First-principles data

Crystal, Symmetry, Theory, Remark, Ti₅Ni₃–Ti₅Cu₃ mixing energy (Im-3m endmembers as reference) [meV per atom]
Ti₅CuNi₂, I4/mmm, HSE06, doubtful: the cell and its end members may not have kept one structure, -0.222
Ti5Cu2Ni, I4/mmm, EAM (force field), doubtful: the cell and its end members may not have kept one structure, 0.452